First-principles data

Crystal & Space group & Case & Method & Remark & Result & experimental value \\
\hline
ordered Ga0.2Al0.8P & I-4 & point defect Si_{P} (next to 4 Al), 1 in 15 & DFT-r2SCAN & - & calculated widest gap near the Fermi level 1.616 eV; calculated gap between filled and empty levels 0.000 eV & - \\
NaSnN & P6_3mc & point defect Sb_{Sn}, 25% Sb & RPBE & - & calculated widest gap near the Fermi level 0.644 eV; calculated gap between filled and empty levels 0.000 eV & - \\
Hf2N2S & P-3m1 & point defect C_{N}, 25% C & DFT-HSE06 & - & calculated widest gap near the Fermi level 0.466 eV; calculated gap between filled and empty levels 0.000 eV; net spin moment of the cell 0.920 μB; largest spin moment on one atom 0.414 μB & - \\
Ba2HfZrO6 & P4/mmm & - & DFT-PBEsol & - & calculated widest gap near the Fermi level 3.166 eV; calculated gap between filled and empty levels 3.166 eV & - \\
rock-salt RbBr & Fm-3m & - & DFT-HSE06 & - & calculated widest gap near the Fermi level 5.562 eV; calculated gap between filled and empty levels 5.562 eV & band gap 7.7 eV (single crystal) \\
FeSbO4 & Cmmm & neutral O vacancy (next to 2 Fe and 1 Sb), 24-atom cell & r2SCAN0 & - & calculated widest gap near the Fermi level 3.824 eV; calculated gap between filled and empty levels 3.824 eV; net spin moment of the cell 0.000 μB; largest spin moment on one atom 4.325 μB & - \\
zinc-blende SiGe & F-43m & neutral Si-on-Ge antisite, 54-atom cell & mBJ & - & calculated widest gap near the Fermi level 1.218 eV; calculated gap between filled and empty levels 1.218 eV & Si0.5Ge0.5 (alloy, amorphous): optical gap 1.45 eV (film, hydrogenated a-Si,Ge:H, about 50 at.% Ge, glow discharge, Tauc plot) \\
SnGe2SiO8 & Cmm2 & - & DFT-PBE & - & calculated widest gap near the Fermi level 1.604 eV; calculated gap between filled and empty levels 1.604 eV & - \\
ordered K0.5Na0.5I & R-3m & point defect V_{K}^{0}, 28-atom cell & DFT-PBEsol & doubtful: the moment doesn't fit the electron count, so bands are partly filled on this k-mesh & calculated widest gap near the Fermi level 3.712 eV; calculated gap between filled and empty levels 0.000 eV & - \\
HfSnS4 & P3m1 & - & PBEsol0 & - & calculated widest gap near the Fermi level 2.515 eV; calculated gap between filled and empty levels 2.515 eV & - \\
pre-perovskite PbTiO3 & I4/m & point defect Bi_{Pb}, 1 in 8 & DFT-r2SCAN & - & calculated widest gap near the Fermi level 2.586 eV; calculated gap between filled and empty levels 0.000 eV & - \\
ordered Si0.5Ge2.5N4 & Pm & - & PBE+D3 & - & calculated widest gap near the Fermi level 2.611 eV; calculated gap between filled and empty levels 2.611 eV & - \\
hexagonal ZnTiO3 & - & point defect V_{Zn}^{0}, 40-atom cell & HSEsol & - & calculated widest gap near the Fermi level 4.136 eV; calculated gap between filled and empty levels 0.000 eV; net spin moment of the cell 2 μB; largest spin moment on one atom 0.261 μB & undoped ZnTiO3 (R-3): band gap 3.06 eV \\
BNbO4 & I41/amd & Ti substituting for Nb, 1 in 6 & DFT (LDA) & - & calculated widest gap near the Fermi level 2.819 eV; calculated gap between filled and empty levels 0.000 eV & - \\
CsTlSnF6 & P3m1 & point defect O_{i}^{0}, 27-atom cell & PW91 & - & calculated widest gap near the Fermi level 1.683 eV; calculated gap between filled and empty levels 1.528 eV & - \\
LiRuN & P63mc & Os substituting for Ru, under +1.6% of biaxial strain in the (0001) plane (on the ordered crystal's own axes), 1 in 8 & DFT-PBE & - & calculated widest gap near the Fermi level 0.300 eV; calculated gap between filled and empty levels 0.300 eV & - \\
Al3NO3 & R-3m & - & r2SCAN+D4 & - & calculated widest gap near the Fermi level 4.949 eV; calculated gap between filled and empty levels 4.949 eV & - \\
ordered WS1.75Se0.25 & Cm & point defect P_{S} (site 4 of 7), 1 in 14 & DFT (LDA) & - & calculated widest gap near the Fermi level 0.497 eV; calculated gap between filled and empty levels 0.000 eV & - \\
HfSn3C4 & P-43m & point defect O_{i}^{0}, 32-atom cell & HSE06@PBE & - & calculated widest gap near the Fermi level 2.113 eV; calculated gap between filled and empty levels 2.113 eV & - \\
ordered Zr0.75Hf0.25O2 & Amm2 & point defect V_{O}^{0} (site 6 of 6), 24-atom cell & DFT-HSE06 & - & calculated widest gap near the Fermi level 3.461 eV; calculated gap between filled and empty levels 2.002 eV & - \\
c-BN & - & point defect Al_{B}, 1 in 27 & LDA+U & - & calculated widest gap near the Fermi level 4.205 eV; calculated gap between filled and empty levels 4.205 eV & undoped BN (zincblende, F-43m): band gap 6.4 eV (300 K) \\
ordered WS0.75Se1.25 & P3m1 & point defect Mo_{W} (site 4 of 4), 1 in 12 & PBE+D3(BJ) & - & calculated widest gap near the Fermi level 0.705 eV; calculated gap between filled and empty levels 0.705 eV & - \\
ordered MoS0.5Se1.5 & P3m1 & under -0.75% of biaxial strain in the (0001) plane & DFT-HSE06 & - & calculated widest gap near the Fermi level 1.204 eV; calculated gap between filled and empty levels 1.204 eV & - \\
Ga3AlN2P2 & Cm & S substituting for N (next to 4 Ga), 1 in 8 & DFT-PBEsol & - & calculated widest gap near the Fermi level 0.469 eV; calculated gap between filled and empty levels 0.000 eV & - \\